{"compound": "orthorhombic CuSiO3", "space_group": "No. 51", "method": "rVV10", "remark": "not the ground state", "maximum spin magnetic moment on a single atom [μB]": 0.665}
{"compound": "tetragonal LaPd6In", "space_group": "No. 123", "method": "r2SCAN", "cell length a [angstrom]": 4.140, "unit-cell parameter c [angstrom]": 8.078}
{"compound": "cubic TiNiZnIn (110) surface", "space_group": "No. 216", "system": "6.6 Å thick film", "method": "PBEsol", "surface energy γ [J m⁻²]": 1.3}
{"compound": "In2AsSb", "space_group": "Pmc21", "system": "(110) surface, 7.7 Å film", "method": "r2SCAN", "mean NN distance [angstrom]": 2.658, "slab thickness between the outermost nuclei [angstrom]": 5.986, "minimum interatomic distance [angstrom]": 2.564}